Simulation summary

| compound | space group | case | method | remark | largest displacement of a host atom [angstrom] |
|---|---|---|---|---|---|
| wurtzite GaN | P63mc | neutral H interstitial, 36-atom cell | PBEsol | - | 0.463 |
| ZnCdSSe | Cm | neutral interstitial cadmium, supercell of 36 atoms | PBE | - | 0.160 |
| HfTi<sub>2</sub>CN<sub>2</sub> | I4/mmm | neutral hydrogen interstitial, supercell of 30 atoms | PBE | - | 0.221 |
| 2H-tungsten ditelluride | P6<sub>3</sub>/mmc | neutral lithium interstitial, (0001)-oriented, in-plane biaxial strain of -1.5%, supercell size 24 atoms | rev-vdW-DF2 | - | 0.165 |
| Hg<sub>2</sub>STe | P6<sub>3</sub>mc | neutral interstitial sulfur, supercell of 32 atoms | r²SCAN | - | 0.533 |
| MnCa<sub>6</sub>N<sub>5</sub> | P6<sub>3</sub>/mcm | neutral interstitial nitrogen, supercell of 24 atoms | PBEsol | - | 0.337 |
| SnSSe | P3m1 | neutral fluorine interstitial, supercell of 24 atoms | PBE+D3(BJ) | - | 0.699 |
| ReMo<sub>3</sub>S<sub>8</sub> | Pmm2 | neutral interstitial molybdenum, supercell of 24 atoms | PBE+D3(BJ) | doubtful: the result may have an error that comes from the set-up or the analysis | 1.031 |
| Al3P2As | Imm2 | neutral P interstitial, 30-atom cell | r²SCAN | - | 1.008 |
| GaAlNP | P3m1 | neutral Cu interstitial, 36-atom cell | PBE | - | 1.333 |
| GeSi<sub>3</sub> | C2/m | neutral interstitial silicon, supercell of 32 atoms | PBEsol | - | 0.276 |
| Sb<sub>2</sub>Se<sub>2</sub>Te | R3m | neutral interstitial antimony, (0001)-oriented, in-plane biaxial strain of +2%, supercell size 35 atoms | PBE+D3(BJ) | - | 1.199 |